Computed values

1. Sr4Te3Se (P2/c): r2SCAN+rVV10 highest phonon frequency ω_max 178 cm^-1, zone-center wavenumber ν_LO of the highest longitudinal mode 178 cm^-1, DOS-weighted average phonon frequency ω_av 103 cm^-1, Debye temp. (from avg. phonon frequency) 197 K, largest phonon band gap 0 cm^-1, zero-point energy 19.1 meV per atom
2. TaO2I (Cmcm): r2SCAN+rVV10 highest phonon frequency ω_max 939 cm^-1, zone-center wavenumber ν_LO of the highest longitudinal mode 806 cm^-1, DOS-weighted average phonon frequency ω_av 294 cm^-1, Debye temp. (from avg. phonon frequency) 565 K, largest phonon band gap 48 cm^-1, zero-point energy 54.7 meV per atom
3. Ca3Co4Sn13 (Pm-3n): r²SCAN highest phonon frequency ω_max 233 cm^-1, DOS-weighted average phonon frequency ω_av 126 cm^-1, Debye temp. (from avg. phonon frequency) 242 K, largest phonon band gap 7 cm^-1, zero-point energy 23.4 meV per atom, specific heat at constant volume at 298 K 0.253 J g⁻¹ K⁻¹
4. α-Sm2S3 (Pnma): r²SCAN highest phonon frequency ω_max 336 cm^-1, DOS-weighted average phonon frequency ω_av 183 cm^-1, Debye temp. (from avg. phonon frequency) 350 K, largest phonon band gap 0 cm^-1, zero-point energy 34.0 meV per atom, specific heat at constant volume at 298 K 0.292 J g⁻¹ K⁻¹
5. A15 Zr3Sn (Pm-3n): r²SCAN highest phonon frequency ω_max 240 cm^-1, DOS-weighted average phonon frequency ω_av 127 cm^-1, Debye temp. (from avg. phonon frequency) 243 K, largest phonon band gap 0 cm^-1, zero-point energy 23.6 meV per atom, specific heat at constant volume at 298 K 0.246 J g⁻¹ K⁻¹
6. titanite-type CaGe2O5 (C2/c): r²SCAN highest phonon frequency ω_max 882 cm^-1, DOS-weighted average phonon frequency ω_av 402 cm^-1, Debye temp. (from avg. phonon frequency) 771 K, largest phonon band gap 53 cm^-1, zero-point energy 74.7 meV per atom, specific heat at constant volume at 298 K 0.546 J g⁻¹ K⁻¹
7. Li4NCl (R-3m): r²SCAN highest phonon frequency ω_max 715 cm^-1, zone-center wavenumber ν_LO of the highest longitudinal mode 709 cm^-1, DOS-weighted average phonon frequency ω_av 346 cm^-1, Debye temp. (from avg. phonon frequency) 664 K, largest phonon band gap 0 cm^-1, zero-point energy 64.3 meV per atom
8. Co3NiSi8 (Pm-3m): r²SCAN highest phonon frequency ω_max 415 cm^-1, DOS-weighted average phonon frequency ω_av 298 cm^-1, Debye temp. (from avg. phonon frequency) 571 K, largest phonon band gap 0 cm^-1, zero-point energy 55.4 meV per atom, specific heat at constant volume at 298 K 0.544 J g⁻¹ K⁻¹
9. hexagonal barium iodide: r2SCAN+rVV10 highest phonon frequency ω_max 130 cm^-1, zone-center wavenumber ν_LO of the highest longitudinal mode 130 cm^-1, DOS-weighted average phonon frequency ω_av 70 cm^-1, Debye temp. (from avg. phonon frequency) 134 K, largest phonon band gap 0 cm^-1, zero-point energy 13.0 meV per atom
10. Sr4Fe4O11 (Cmmm): r2SCAN+U highest phonon frequency ω_max 699 cm^-1, zone-center wavenumber ν_LO of the highest longitudinal mode 698 cm^-1, DOS-weighted average phonon frequency ω_av 305 cm^-1, Debye temp. (from avg. phonon frequency) 585 K, largest phonon band gap 0 cm^-1, zero-point energy 56.7 meV per atom
11. Mg2CrV3O8 (R-3): r2SCAN+U highest phonon frequency ω_max 709 cm^-1, zone-center wavenumber ν_LO of the highest longitudinal mode 709 cm^-1, DOS-weighted average phonon frequency ω_av 403 cm^-1, Debye temp. (from avg. phonon frequency) 773 K, largest phonon band gap 34 cm^-1, zero-point energy 75.0 meV per atom
12. La2MnCuAs2O2 (P-4m2): r²SCAN highest phonon frequency ω_max 514 cm^-1, DOS-weighted average phonon frequency ω_av 196 cm^-1, Debye temp. (from avg. phonon frequency) 377 K, largest phonon band gap 20 cm^-1, zero-point energy 36.5 meV per atom, specific heat at constant volume at 298 K 0.314 J g⁻¹ K⁻¹
13. Ca3Al2N4 (Pnna): r²SCAN highest phonon frequency ω_max 797 cm^-1, zone-center wavenumber ν_LO of the highest longitudinal mode 797 cm^-1, DOS-weighted average phonon frequency ω_av 379 cm^-1, Debye temp. (from avg. phonon frequency) 727 K, largest phonon band gap 0 cm^-1, zero-point energy 70.5 meV per atom
14. Na2Ta4O11 (R-3c): r²SCAN highest phonon frequency ω_max 900 cm^-1, zone-center wavenumber ν_LO of the highest longitudinal mode 897 cm^-1, DOS-weighted average phonon frequency ω_av 355 cm^-1, Debye temp. (from avg. phonon frequency) 681 K, largest phonon band gap 23 cm^-1, zero-point energy 66.0 meV per atom
15. tetragonal CsAgCl2: r2SCAN+rVV10 highest phonon frequency ω_max 242 cm^-1, zone-center wavenumber ν_LO of the highest longitudinal mode 242 cm^-1, DOS-weighted average phonon frequency ω_av 99 cm^-1, Debye temp. (from avg. phonon frequency) 190 K, largest phonon band gap 0 cm^-1, zero-point energy 18.4 meV per atom
16. cesium nonachlorodibismuthate (P-3m1): r2SCAN+rVV10 highest phonon frequency ω_max 294 cm^-1